| crystal | space group | system | functional | result |
|---|---|---|---|---|
| PbCdBr4 | I41/a | (110) surface | r2SCAN+rVV10 | ionization potential (IP) 7.06 eV |
| monoclinic Ga5Al3SiO14 | Cm | (1 1 -3) slab | r2SCAN | E_surf 1.51 J m⁻² |
| monoclinic Na2LuBiTe4 | P2/c | (1 2 1) slab | r2SCAN+rVV10 | E_surf 0.39 J m⁻² |
| monoclinic K2PbSnBr2Cl4 | P21/m | - | r2SCAN+rVV10 | calculated band gap E_g 3.53 eV |